Simulation summary

Q: What does DD-RSH-CAM give for iodine incorporated on the arsenic sublattice in Ga7AlAs8 [No. 216] (ordered alloy, 16e, local environment 1Al+3Ga, average bond 2.45 Å)?
A: The distance from the I atom to its nearest neighbour, Al (charge 0) is 2.72 Å and the displacement of the I atom from the lattice site (charge 0) is 0.25 Å.

Q: What does LAK on r2SCAN geometries give for a Ga atom (bonded to 5 O at 1.86 to 2.06 Å) in amorphous oxide of In and Ga in the atomic ratio 2:1 (quenched sample no. 5, free of defects) (remark: such values missed their lab check; a learned potential made the glass)?
A: The quadrupole coupling C_Q of ⁷¹Ga is 12.9 MHz.

Q: What does harmonic transition-state theory on rev-vdW-DF2 give for CH3CH(CH3)OH(a) → CH3CH(CH3)O(a) + H(a) on Ru(0001) precovered with 1.3 2,4-dimethylpentadienyl/nm² (1.59 nm² cell, dmpd: 2,4-dimethylpentadienyl) (remark: this method missed its lab check on clean surfaces' barriers; any barrier to entering the layer is left out; may be too fast, as any rise to the separated fragments isn't counted)?
A: The log10 of the reaction probability per collision from the gas (300 °C, if the layer doesn't block it) is -0.7.

Task: estimate the r²SCAN result for an O atom (bonded to 3 In and 1 Ga; to 2 In and 1 Ga without the defect; 3.59 Å from the defect) at an O vacancy (charge 0; the missing O was bonded to 2 In, 1 Ga and 1 Zn; nearest metals Zn at 1.7 Å, In at 2.1 Å, In at 2.1 Å, Ga at 2.5 Å and In at 3.3 Å) in amorphous InGaZnO_x (In/Ga/Zn molar ratio 1/2/1) (remark: not checked against measurements; a learned potential made the glass; with the core hole its sign may differ).
Answer: initial-state O 1s binding-energy shift (relative to its element's mean in the defect-free film) -0.25 eV and initial-state O 1s binding-energy shift (relative to the same atom without the defect) 0.01 eV